At the GGA-PBEsol level, SrZrSO6 (space group P312) (+2.4% shear strain between [11-20] and [0001]) shows an energy relative to the unstrained structure of 0.896 meV per atom and a shear stress τ of 0.909 GPa. According to GGA-PBEsol, ordered AlP0.5Sb0.5 (space group Pmc2_1) (+2.4% [001] uniaxial strain) has an energy relative to the unstrained structure of 5.310 meV per atom and a uniaxial stress σ (positive in tension) of 2.905 GPa. According to MACE-MPA-0 (machine-learned potential), ZnPdLa2As2O2 (space group P-4m2) (+0.8% [100] uniaxial strain) has an energy relative to the unstrained structure of 0.359 meV per atom and a uniaxial stress σ (positive in tension) of 0.782 GPa. According to DFT-LDA, Cs2H2FCl3 (space group Fmm2) (-1.2% uniaxial strain along [100]) has an energy relative to the unstrained structure of 0.183 meV per atom and a uniaxial stress σ (positive in tension) of -0.194 GPa. According to r²SCAN, hexagonal ZnTe (space group P6_3mc) (+2% equibiaxial strain in (11-20)) has an energy relative to the unstrained structure of 6.785 meV per atom and a direction-averaged in-plane stress σ_ip (positive for tension) of 1.875 GPa. At the r²SCAN level, BaSi6N8O (space group Imm2) (-1.2% equibiaxial strain in (001)) shows an energy relative to the unstrained structure of 4.887 meV per atom and a direction-averaged in-plane stress σ_ip (positive for tension) of -5.553 GPa. According to GGA-PBEsol, α-cristobalite GeO2 (+2.25% [100] uniaxial strain, lateral dimensions fixed) has an energy relative to the unstrained structure of 0.973 meV per atom and a uniaxial stress σ (positive in tension) of 0.929 GPa. According to PET-MAD-S 1.6+D3(BJ) (machine-learned potential), LiMgH3 (space group R3c) (+0.75% shear strain between [11-20] and [1-100]) has an energy relative to the unstrained structure of 0.060 meV per atom and a shear stress τ of 0.278 GPa. According to SCAN+rVV10, Ge3S5Se (space group Cm) (+2% equibiaxial strain in (001)) has an energy relative to the unstrained structure of 4.002 meV per atom and a direction-averaged in-plane stress σ_ip (positive for tension) of 1.536 GPa. At the PET-OMat-S (machine-learned potential) level, Ga2Ag2S3Te (space group C2) (+0.75% equibiaxial strain in (010)) shows an energy relative to the unstrained structure of 0.511 meV per atom and a direction-averaged in-plane stress σ_ip (positive for tension) of 0.445 GPa. According to r²SCAN, ZnPbCdMgSe4 (space group I-4) (+2% [110] uniaxial strain) has an energy relative to the unstrained structure of 0.363 meV per atom and a uniaxial stress σ (positive in tension) of 0.197 GPa. According to WC, InKRb2Br4 (space group P2/m) (-1% [001] uniaxial strain) has an energy relative to the unstrained structure of 0.145 meV per atom and a uniaxial stress σ (positive in tension) of -0.123 GPa.